Computed values

At the PET-OMAD-S (machine-learned potential) level, Ta5Zr2 (space group I4/mmm) shows an enthalpy of formation of 0.04 eV/atom.

According to r²SCAN, Lu2Co3NiSi4 (space group C222) (remark: doubtful: it includes the strain energy of another functional's geometry) has an enthalpy of formation of -0.78 eV/atom.

At the LDA level, CoNiAgCu (space group Pmm2) shows a ΘD (elastic) of 365.0 K.

At the optPBE-vdW level, YMnFeSi2 (space group F222) (I-4m2 ordering) shows a net spin moment of 0.54 μB/atom.